EAM (force field) predicts that CsCl-type TaMo (shear strain of +3.6% between the [001] and [110] directions) has a lowest ω_opt(Γ) (< 0 if imaginary) of 161.7 cm^-1.
rev-vdW-DF2 gives HfTe2 [P-3m1, trigonal] a lowest ω_opt(Γ) (< 0 if imaginary) of 95.12 cm^-1.
PET-OMat-S (machine-learned potential) gives Al4PSb3 [Pmm2] (+2% biaxial strain in the (001) plane) a lowest ω_opt(Γ) (< 0 if imaginary) of 61.92 cm^-1.
PET-OMat-S (machine-learned potential) gives Zn5S4Se [R3m, rhombohedral] a lowest ω_opt(Γ) (< 0 if imaginary) of 43.13 cm^-1.
DFT-PBE gives Sr2ZrTiO6 [Fm-3m, cubic] a lowest ω_opt(Γ) (< 0 if imaginary) of -132.7 cm^-1.
MACE-MPA-0 (machine-learned potential) predicts that TaNbSe5 [Pm, monoclinic] has a lowest ω_opt(Γ) (< 0 if imaginary) of -35.45 cm^-1.
DFT-PBEsol predicts that Ta2NbRu3 [P4/mmm] has a lowest ω_opt(Γ) (< 0 if imaginary) of 67.65 cm^-1.
MACE-MPA-0 (machine-learned potential) gives LuGa3O6 [Cm] a lowest ω_opt(Γ) (< 0 if imaginary) of 60.47 cm^-1.